Formula	Symmetry	Case	Theory	Remark	Surface formation energy [J/m2]
Ca3PdAl3Ge2(10-10)	P-62m, #189	6.0 Å film	PBEsol	-	1.2
Mg4ScSe5(001)	I4/mmm, #139	13.7 Å film	PBEsol	-	0.4
D019 MoCo3(0001)	-	4.0 Å film	EAM (force field)	-	1.8
SrNiTeO6	P312	(11-20) surface, 7.5 Å film	SCAN+rVV10	doubtful: it includes the strain energy of another functional's geometry	1.6
ScNiSn(10-10)	P-62m, #189	6.2 Å film	r2SCAN	-	1.6
YNiSn(10-10)	P-62m, #189	6.2 Å film	LDA	doubtful: it includes the strain energy of another functional's geometry	1.6
CuIrS2(100)	P21/m, #11	11.8 Å film	vdW-DF2	doubtful: it includes the strain energy of another functional's geometry	0.6
Pd5Ni7(100)	C2/m, #12	17.5 Å film	PBEsol	-	2.0